Calculated properties

formula  space group  system  method  remark  result
Pd2AgSn2  P3m1  (11-20) surface, 4.4 Å film  r²SCAN  doubtful: it includes the strain energy of another functional's geometry  E$_{surf}$ 0.87 J/m^2
MoW$_{2}$Si$_{6}$  C2/m  point defect As$_\text{Si}$ (next to 2 Mo, 5 Si and 3 W), 1 in every 30 substituted  r²SCAN+rVV10  doubtful: it includes the strain energy of another functional's geometry  ΔE$_{sub}$ 1.17 eV
24H-cadmium iodide  -  nanosheet, 4-layer  PBE0@PBE  -  ionization energy 7.28 eV
Ge$_{2}$BiSb$_{3}$Te$_{8}$  Pm  neutral point defect Cu$_\text{i}$, cell size N$_{atoms}$ = 28  PBEsol  -  theoretical occupied-unoccupied gap 0.000 eV
Ga$_{2}$B$_{3}$N$_{2}$P$_{3}$  Cm  -  LDA  -  theoretical VBM–CBM gap 0.00 eV
Ag$_{3}$Ca$_{3}$As$_{2}$P  P$\bar{6}$  -  PET-MAD-S 1.6 (machine-learned potential)  -  bulk modulus K 66 GPa
platinum diarsenide (PtAs$_{2}$)  C2/m  (001)-oriented surface, 11.0 Å thin film  optB88-vdW  doubtful: it includes the strain energy of another functional's geometry  E$_{surf}$ 0.83 J/m^2
D019 InTi$_{3}$  -  point defect Mg$_\text{In}$, 1 in every 6 substituted  PBEsol  -  lattice parameter along the a axis 5.836 Å; cell length c 4.731 Å; ⟨d⟩ from the doped site to its 12 NNs 2.917 Å; relative change in mean atomic volume 0.055 %